Calculated properties

DFT-r2SCAN predicts that amorphous Al–Si–O–N (19.3 at.% Al, 18.6 at.% Si, 54 at.% O and 8.1 at.% N) (remark: a learned potential made the glass) has a static dielectric constant of 6.49. DFT-r2SCAN gives amorphous Al56Zr25Hf19 oxide (remark: a learned potential made the glass) a static dielectric constant of 13.2. DFT-r2SCAN gives amorphous Ge36As29Te35 (remark: a learned potential made the glass) a static dielectric constant of 23.6. DFT-r2SCAN predicts that amorphous Y87Si8Ti5 oxide (remark: a learned potential made the glass) has a static dielectric constant of 17.1. DFT-r2SCAN gives amorphous Hf82Al12Ba6 oxide (remark: a learned potential made the glass) a static dielectric constant of 17.8. DFT-r2SCAN gives amorphous Sn₁₆.₂In₈.₅Ge₇.₇Al₂.₈O₆₄.₈ (remark: a learned potential made the glass) a static dielectric constant of 12.1. DFT-r2SCAN gives amorphous SiS (atomic ratio Si:S = 46:54) (remark: a learned potential made the glass) a static dielectric constant of 6.16. DFT-r2SCAN gives amorphous Sn₂₇Al₇.₆O₆₅.₄ (remark: a learned potential made the glass) a static dielectric constant of 14.9. DFT-r2SCAN predicts that amorphous Hf30Zr30Ta28Ti12 oxide (remark: a learned potential made the glass) has a static dielectric constant of 20.2. DFT-r2SCAN predicts that amorphous GeAsSbS (atomic ratio Ge:As:Sb:S = 14:23:23:40) (remark: a learned potential made the glass) has a static dielectric constant of 14.3. DFT-r2SCAN predicts that amorphous Al₁₄.₂B₁₂.₆Si₈.₄La₃.₁O₆₁.₇ (remark: a learned potential made the glass) has a static dielectric constant of 6.52. DFT-r2SCAN gives amorphous GeAsTeS (atomic ratio Ge:As:Te:S = 17:30:44:9) (remark: a learned potential made the glass) a static dielectric constant of 18.5.